We ran HSE06+D3(BJ) on V2O5 (P-1) (under uniaxial strain of -1% in the [100] direction) and found that its lowest ω_opt(Γ) (< 0 if imaginary) is 78.84 cm-1.
When cubic perovskite SrHfO3 (at p = 10 GPa) is calculated with r2SCAN (remark: doubtful: two programs disagree under PBEsol), the lowest ω_opt(Γ) (< 0 if imaginary) is 49.81 cm-1.
We ran r2SCAN on CaWO4 (P2/c) (+1.6% biaxial strain in (100), no Poisson relaxation) and found that its lowest ω_opt(Γ) (< 0 if imaginary) is 66.44 cm-1, its orientationally averaged electronic relative permittivity εr,∞ is 3.853 and its orientationally averaged refractive index in the long-wavelength limit is 1.963. In the lab, unstrained CaWO4 (scheelite, I41/a) shows an electronic permittivity of 3.75 (along c) and a refractive index of 1.918 (at 589 nm).
We ran MACE-MPA-0 (machine-learned potential) on MnTiF6 (Fm-3m) (+2% uniaxial strain along [111], other dimensions held) and found that its lowest ω_opt(Γ) (< 0 if imaginary) is 41.14 cm-1.
When AgCuIn2Te4 (I-4) (at p = 2 GPa) is calculated with PBEsol, the lowest ω_opt(Γ) (< 0 if imaginary) is 33.66 cm-1.
We ran r2SCAN on Na2ZnSiS2Se2 (Fmm2) and found that its lowest ω_opt(Γ) (< 0 if imaginary) is 67.28 cm-1.
When ZrZn5 (Cmmm) is calculated with PBEsol, the lowest ω_opt(Γ) (< 0 if imaginary) is 87.99 cm-1.
We ran EAM (force field) on MoNiCuAl (F-43m) and found that its lowest ω_opt(Γ) (< 0 if imaginary) is 162.3 cm-1.